Within r²SCAN, Ir₂SiB in Pnma is found to have a mass per unit volume of 14.11 g/cc, a ΔE vs. competing phases of 177 meV/atom, a crystal binding energy relative to isolated atoms of 6.59 eV/atom and an electronic density of states at the Fermi level N(EF) of 0.22 per eV per atom.
Within r²SCAN+U+rVV10, MnCr₃V₃O₇(OH)₇ in P1 is found to have a mass per unit volume of 3.92 g/cc and a ΔE vs. competing phases of 37 meV/atom.
Within r²SCAN, Y₂Fe₂B₂C in C2/m is found to have a mass per unit volume of 5.74 g/cc, a ΔE vs. competing phases of 39 meV/atom, a crystal binding energy relative to isolated atoms of 5.75 eV/atom and an electronic density of states at the Fermi level N(EF) of 0.32 per eV per atom.
Fe₃As in Fm3̄m was studied in r²SCAN, where its mass per unit volume equals 8.33 g/cc, its ΔE vs. competing phases equals 126 meV/atom, its crystal binding energy relative to isolated atoms equals 4.15 eV/atom and its electronic density of states at the Fermi level N(EF) equals 0.66 per eV per atom.
Within r²SCAN+rVV10, Ag₃SbTe₃ in Cc is found to have a mass per unit volume of 6.93 g/cc and a crystal binding energy relative to isolated atoms of 2.89 eV/atom.
Within r²SCAN+U, Ac₂MnPtO₆ in Fm3̄m is found to have a mass per unit volume of 10.04 g/cc and a ΔE vs. competing phases of 64 meV/atom.
Within vdW-DF3-opt2, α-platinum(IV) oxide in P3̄m1 is found to have a mass per unit volume of 10.78 g/cc and a ΔE vs. competing phases of 52 meV/atom. In experiments on it, the density is 10.2 g/cm³.
Within GGA-PBE, Nb2Ir2BeGa2 in P-4m2 is found to have a mass per unit volume of 10.70 g/cc, a ΔE vs. competing phases of 36 meV/atom and a crystal binding energy relative to isolated atoms of 5.81 eV/atom.
Within r²SCAN+U, RbMnOCl2 in I4/mcm is found to have a mass per unit volume of 3.60 g/cc and a ΔE vs. competing phases of 218 meV/atom.
Eu₅Nb₄MoO₂₀ in C2/c was studied in r²SCAN, where its mass per unit volume equals 6.54 g/cc, its ΔE vs. competing phases equals -24 meV/atom, its crystal binding energy relative to isolated atoms equals 6.41 eV/atom and its electronic density of states at the Fermi level N(EF) equals 0.61 per eV per atom.
Rh₂In₁₁ in Pm was studied in r²SCAN, where its mass per unit volume equals 7.46 g/cc, its ΔE vs. competing phases equals 51 meV/atom, its crystal binding energy relative to isolated atoms equals 3.06 eV/atom and its electronic density of states at the Fermi level N(EF) equals 0.42 per eV per atom.
Within r²SCAN+U+rVV10, Rb2AgFeCl6 in R3m is found to have a mass per unit volume of 3.55 g/cc and an electronic density of states at the Fermi level N(EF) of 0.11 per eV per atom.